crystal; case; method; remark; result
hydroxylated α-cristobalite SiO2(101) (single silanols, 4.9 OH/nm²); "reaction Mg-O-H* + InMe3 → Mg-O-InMe2* + CH4 (next cycle's ligand exchange; following O-H* + MgCp2 → O-Mg(C5H5)* + CpH and then O-Mg(C5H5)* + H2O → O-Mg(OH)* + CpH; the grafted Mg is bonded to two O and one OH of the surface), computational cell spanning 1.63 nm^2"; RPBE//r2SCAN+rVV10; "r2SCAN+rVV10 missed its lab check on barriers; the reference surface relaxed to a lower form; the starting fragment isn't quite the equation's"; "reaction barrier with respect to the adsorbed initial state 0.33 eV; transition-state energy relative to the separated reactants 0.16 eV; reverse barrier from the adsorbed products 1.75 eV"
otherwise H-covered Si(001)-2×1; "reaction PHC(CH3)3* → PH2* + CH2C(CH3)2(g) (β-hydride elimination; the group's β H atom goes to the P atom that bore the alkyl) at the two atoms of one dimer (Si-PHC(CH3)3 and Si-H), 2.36 nm² cell"; HSE06-D3(BJ)//r2SCAN+rVV10; "not checked against measurements; a lower path may exist; a structure isn't fully relaxed"; "activation energy 2.68 eV; reverse barrier from the adsorbed products 1.77 eV"